Q: What does r2SCAN+rVV10 give for interstitial Zn in zinc-blende InP (F-43m)?
A: The Bader charge on Zn for defect charge state q = +2 is 0.72 e.

Task: estimate the ωB97M-V//ωB97X-D3(BJ) result for gaseous RuCpMe(CO) (name: carbonyl(cyclopentadienyl)(methyl)ruthenium) (remark: not checked against measurements).
Answer: vertical ionisation energy (VIE) 7.63 eV, adiabatic ionisation energy 7.19 eV, EA_v 0.79 eV, electron affinity E(optimized neutral) − E(optimized anion) 1.31 eV and VDE of the anion 1.69 eV

Task: estimate the r2SCAN+rVV10 result for benzene adsorbed on bare C54-TiSi2(001) (coverage 0.64 per nm², intact) (remark: not checked against measurements; the thin slab distorts; the surface is metastable, as it has a lower form).
Answer: Ead (negative values indicate attraction to the surface) -0.75 eV

Task: estimate the RPBE ΔSCF on r2SCAN+rVV10 geometries result for a C atom (bonded to 2 H and 2 C) of intact adsorbed (2,4-dimethylpentadienyl)(ethylcyclopentadienyl)ruthenium on Ru(0001), with a quarter layer of O in hcp hollows (2×2) (coverage 0.99 per nm²) (remark: its lab check passed, but had no case like this; the hole is probably overscreened in this small cell).
Answer: EB(C 1s) (EF = 0, calibrated to one experimental line) 285.33 eV